compound; space group; case; method; result
Sr2SI2; R-3m; -; r2SCAN+rVV10; "calculated band gap of the monolayer 3.42 eV; calculated minimum vertical band gap of the free-standing layer 3.91 eV; calculated single-layer band gap including spin-orbit interaction 3.14 eV"
HoCu4In; F-43m; (1 1 1)-oriented surface, 3 Cu termination above Ho; r²SCAN; work function 4.92 eV